KBaGa (No. 164); r²SCAN; redness minus yellowness (a* − b*) -6.3